DFT results

rev-vdW-DF2 run on Cp–SiI3 bond breaking, cyclo[CH(SiI3)CHCHCHCH]* → (Cp)* + SiI3*, on Si/Ti-terminated C54 TiSi2 (131) (lattice parameters a < b < c) (remark: it probably has a faster way to split) finished: Si-C distance in the transition state (breaking bond) = 2.29 Å, magnitude of the transition state's imaginary frequency (rigid slab) = 70 cm-1, net Bader charge on the adsorbate in the transition state = -0.89 e, zero-point correction to the forward barrier = 0.00 eV